| Compound | Case | Theory | Remark | Segregation energy from a substitutional site in bulk Al (negative if bound) (most stable site) [eV] |
|---|---|---|---|---|
| Mg at a Σ = 13 (510)[001] symmetric tilt GB in face-centred cubic Al | one solute atom per 1.22 nm² | RPBE | the same calculation in r2SCAN missed its lab check | -0.53 |